First-principles data

Sr2GeSi (Amm2)
functional: r²SCAN+rVV10
volume: 27.9 A^3/atom

orthorhombic NaOH·H$_2$O (Pbca, No. 61)
functional: DFT-r2SCAN
enthalpy of formation: -1.26 eV/atom
experiment: formation enthalpy -732.7 kJ/mol for NaOH(H2O) (298 K)

tetragonal LaIn$_3$Te$_6$ (P4/ncc, No. 130)
functional: DFT-HSE06
computed energy band gap: 1.43 eV

monoclinic B$_7$N$_5$ (C2/m, No. 12)
functional: DFT-r2SCAN
crystal density: 2.05 g/cc
decomposition energy ΔE$_d$ (compound minus competing phases): 237 meV atom⁻¹
cohesive energy: 6.52 eV/atom

monoclinic silicon disulfide (P2$_1$/c, No. 14)
functional: r²SCAN+D4
barrier height for layer gliding: 1.11 meV Å⁻²
barrier height for layer gliding (at the higher-barrier gap where there are two): 1.11 meV Å⁻²

rhombohedral MgSi(BO$_3$)$_2$ (R$\bar{3}$, No. 148), neutral oxygen monovacancy, μ_O at the O-rich limit
functional: DFT-r2SCAN
defect formation enthalpy ΔH$_f$: 6.85 eV

K2ScCuP2 (P-4m2)
functional: r²SCAN+rVV10
total magnetic moment per atom: 0.00 μB per atom

monoclinic Li$_3$Tl$_2$Cd$_6$InTe$_4$Se$_8$ (P2, No. 3)
functional: r²SCAN+rVV10
volume: 29.5 A^3/atom